Simulation summary

When a C atom (in C2H6Al; bonded to 3 H and Al; C-Al 1.95 Å) of the adsorbed product of the step O-H* + AlMe3 → O-AlMe2* + CH4 on TiO<sub>2</sub>(001) (anatase, hydroxylated, terminal OH at 4.7 nm⁻²) (at a coverage of 0.78/nm²) is calculated with r2SCAN ΔSCF on r2SCAN+rVV10 geometries (remark: its lab check passed, but had no case like this; the real surface's full reconstruction is left out; the product may have lower forms), the E<sub>B</sub>(C 1s) (adsorbate-free surface E<sub>vac</sub> = 0, calibrated to one experimental line) is 288.02 eV.
When a C atom (in a molecule with no bond to the surface; bonded to 3 H and C; one of 2 alike) of intact adsorbed Hf(MeCp)2Me(OMe) on β-Si3N4(0001) with 6.0 NH2 and 6.0 NH per nm² (coverage 0.67 per nm²) is calculated with PBEsol ΔSCF on r2SCAN+rVV10 geometries (remark: its lab check passed, but had no case like this), the E<sub>B</sub>(C 1s) (adsorbate-free surface E<sub>vac</sub> = 0, calibrated to one experimental line) is 289.13 eV.
When a C atom (in a molecule with no bond to the surface; bonded to 3 H and S) of intact adsorbed MeSO3H on OH/H-terminated Si(100)-(2×1) (one of each per dimer, all OH on the same side of the dimer row) (at a coverage of 0.85/nm²) is calculated with HSE06 ΔSCF on r2SCAN+rVV10 geometries (remark: its lab check passed, but had no case like this; the surface is metastable, as it has a lower form; at best metastable, as a reacted form is lower), the E<sub>B</sub>(C 1s) (adsorbate-free surface E<sub>vac</sub> = 0, calibrated to one experimental line) is 291.12 eV.
We ran RPBE ΔSCF on r2SCAN+rVV10 geometries on a C atom (bonded to H and C, and to 2 Ir of the surface) of intact adsorbed C2H2 on Ir(111) surface with a 1/4 ML (2×2) oxygen overlayer in fcc hollow sites (at a coverage of 0.98/nm²) (remark: a bond of the surface opens) and found that its C 1s core-level binding energy relative to E<sub>F</sub> (calibrated against one experimental peak) is 283.46 eV.
When a C atom (in C7H12NOZr; bonded to H, 2 C and Zr; one of 5 alike) of the adsorbed product of the step O-Zr(C5H5)(NMe2)2* + H2O → O-Zr(C5H5)(NMe2)(OH)* + HNMe2 (earlier: ZrCp(NMe2)3 binds at O-H and loses NMe2 as HNMe2) on hydroxylated monoclinic HfO2(-111), with 2.3 terminal OH and 2.3 bridging OH per nm² (coverage 0.76 per nm²) is calculated with r2SCAN ΔSCF on r2SCAN+rVV10 geometries (remark: its lab check passed, but had no case like this; the product may have lower forms), the E<sub>B</sub>(C 1s) (adsorbate-free surface E<sub>vac</sub> = 0, calibrated to one experimental line) is 289.88 eV.
When a C atom (bonded to H and 2 C; one of 4 alike) of intact adsorbed MgCp2 on hydroxylated monoclinic ZrO<sub>2</sub>(-111) surface (4.5 bridging OH/nm²) (at a coverage of 0.75/nm²) is calculated with PBEsol ΔSCF on r2SCAN+rVV10 geometries (remark: its lab check passed, but had no case like this; partly dissociated, with a bond stretched by over 18%; a bond of the surface opens), the E<sub>B</sub>(C 1s) (adsorbate-free surface E<sub>vac</sub> = 0, calibrated to one experimental line) is 287.96 eV.
We ran PBEsol ΔSCF on r2SCAN+rVV10 geometries on a C atom (in C4H10AlO; bonded to 3 H and Al) of the adsorbed product of the step O-H* + AlMe2(OiPr) → O-AlMe(OiPr)* + CH4 on non-crystalline SiO<sub>2</sub> carrying 4.1 OH per nm² of surface (at a coverage of 0.69/nm²) (remark: its lab check passed, but had no case like this; one small patch, and a learned potential made the glass; the surface is metastable, as it has a lower form; the product may have lower forms) and found that its E<sub>B</sub>(C 1s) (adsorbate-free surface E<sub>vac</sub> = 0, calibrated to one experimental line) is 289.21 eV.
When a C atom (bonded to H and 2 C, and to 2 Ru of the surface) of intact adsorbed ZrCp(NMe2)3 on clean (0001) surface of ruthenium (at a coverage of 0.99/nm²) is calculated with RPBE ΔSCF on r2SCAN+rVV10 geometries (remark: its lab check passed, but had no case like this; partly dissociated, with a bond stretched by over 18%), the C 1s core-level binding energy relative to E<sub>F</sub> (calibrated against one experimental peak) is 284.37 eV.
We ran PBEsol ΔSCF on r2SCAN+rVV10 geometries on a C atom (in C6H16NSi; bonded to 3 H and C; C-C 1.53 Å) of reacted SiH3(NiPr2) (split into C6H16NSi (on Al and N) and H (on Al)) on bare AlN(10-10) (coverage 1.08 per nm²) (remark: its lab check passed, but had no case like this; other products may be lower) and found that its E<sub>B</sub>(C 1s) (adsorbate-free surface E<sub>vac</sub> = 0, calibrated to one experimental line) is 289.99 eV.
When a C atom (bonded to H and 2 C; one of 2 alike) of intact adsorbed InCp on bare Cu(111) (coverage 1.14 per nm²) is calculated with RPBE ΔSCF on r2SCAN+rVV10 geometries (remark: its lab check passed, but had no case like this), the C 1s core-level binding energy relative to E<sub>F</sub> (calibrated against one experimental peak) is 284.33 eV.
When a C atom (in CO2; bonded to 2 O, and to N of the surface) of reacted CO2 (turned into CHNO2 (with NH from the slab, on Ti)) on TiN(111) with a full NH adlayer extending the nitrogen sublattice (at a coverage of 1.08/nm²) is calculated with PBEsol ΔSCF on r2SCAN+rVV10 geometries (remark: its lab check passed, but had no case like this; an idealized termination; other products may be lower), the C 1s core-level binding energy relative to E<sub>F</sub> (calibrated against one experimental peak) is 287.84 eV.
We ran PBEsol ΔSCF on r2SCAN+rVV10 geometries on a C atom (in C4H10AlO; bonded to 3 H and C; one of 2 alike) of the adsorbed product of the step AlMe2(OiPr) → AlMe(OiPr)* + Me* on pristine p(2×2)-reconstructed Ge(100) with buckled dimers (at a coverage of 0.78/nm²) (remark: its lab check passed, but had no case like this; the product may have lower forms) and found that its E<sub>B</sub>(C 1s) (adsorbate-free surface E<sub>vac</sub> = 0, calibrated to one experimental line) is 289.87 eV.
We ran PBEsol ΔSCF on r2SCAN+rVV10 geometries on a C atom (bonded to 3 H and C; one of 3 alike) of intact adsorbed SiH3(NiPr2) on clean (001)-oriented C54 TiSi<sub>2</sub> surface (at a coverage of 0.64/nm²) (remark: its lab check passed, but had no case like this; the thin slab distorts; the surface is metastable, as it has a lower form; a bond of the surface opens; the hole is probably overscreened in this small cell; a charge-transfer final state, so the main line may lie higher) and found that its C 1s core-level binding energy relative to E<sub>F</sub> (calibrated against one experimental peak) is 285.01 eV.
We ran PBEsol ΔSCF on r2SCAN+rVV10 geometries on a C atom (in C7H19N2Sn; bonded to 3 H and N; one of 4 alike) of the adsorbed product of the step O-H* + Sn(iPr)(NMe2)3 → O-Sn(iPr)(NMe2)2* + HNMe2 on hydroxylated w-ZnO(0001) with a bridging OH coverage of 5.6 nm⁻² (at a coverage of 0.92/nm²) (remark: its lab check passed, but had no case like this; the slab has an unscreened polarization field; the slab's own field lowers the top's lines by roughly 0.2 eV against the substrate's; the product may have lower forms) and found that its E<sub>B</sub>(C 1s) (adsorbate-free surface E<sub>vac</sub> = 0, calibrated to one experimental line) is 288.84 eV.
When a C atom (in C2H5N; bonded to 3 H and N) of the adsorbed product of the step NMe2* → MeN=CH2* + H* (earlier: NMe2 is adsorbed alone) on clean (0001) surface of cobalt (at a coverage of 1.19/nm²) is calculated with PBEsol ΔSCF on r2SCAN+rVV10 geometries (remark: its lab check passed, but had no case like this; the product may have lower forms), the C 1s core-level binding energy relative to E<sub>F</sub> (calibrated against one experimental peak) is 285.37 eV.
We ran r2SCAN ΔSCF on r2SCAN+rVV10 geometries on a C atom (in C4H10AlO3; bonded to 3 H and C) of the adsorbed product of the step O-AlEt2* + O3 → O-AlEt(CH2CH2-OOOH)* (earlier: AlEt3 monomer binds at O-H and loses Et as C2H6) on hydroxylated α-Al2O3(0001), with 15.3 bridging OH per nm² (coverage 0.73 per nm²) (remark: its lab check passed, but had no case like this; the product may have lower forms) and found that its E<sub>B</sub>(C 1s) (adsorbate-free surface E<sub>vac</sub> = 0, calibrated to one experimental line) is 288.57 eV.